First-principles data

We ran Meep, on r2SCAN on Al2 Ge4 Mo3 (C2, #5) and found that its wire-grid extinction ratio at 365 nm is 56.2 dB and its wire-grid transmittance at 365 nm is 59 %.
We ran Meep, on r2SCAN with the gap of HSE06 on As1 Dy1 S1 Sb2 Se5 (P2_1/m, #11) and found that its wire-grid extinction ratio at 365 nm is 54.2 dB and its wire-grid transmittance at 365 nm is 59 %.
When B1 Hf5 Si3 (P6_3/mcm, #193) is calculated with Meep, on r2SCAN, the wire-grid extinction ratio at 365 nm is 33.6 dB and the wire-grid transmittance at 365 nm is 65 %.
We ran Meep, on r2SCAN on MgNi3O7 (P-1) and found that its wire-grid extinction ratio at 365 nm is 30.4 dB and its wire-grid transmittance at 365 nm is 65 %.
We ran Meep, on r2SCAN with the gap of HSE06 on Hf4 Ir4 Pt3 Sb7 Sc3 (Imm2, #44) and found that its wire-grid extinction ratio at 365 nm is 60.4 dB and its wire-grid transmittance at 365 nm is 57 %.
We ran Meep, on r2SCAN on O1 Ti2 (P4_2/mnm, #136) and found that its wire-grid extinction ratio at 365 nm is 26.7 dB and its wire-grid transmittance at 365 nm is 66 %.
We ran Meep, on r2SCAN on Ca2 Ir1 O4 (P-62m, #189) and found that its wire-grid extinction ratio at 365 nm is 4.5 dB and its wire-grid transmittance at 365 nm is 85 %.
We ran Meep, on r2SCAN+U with the gap of HSE06 on Ni2O3 (R-3) and found that its wire-grid extinction ratio at 365 nm is 22.6 dB and its wire-grid transmittance at 365 nm is 67 %.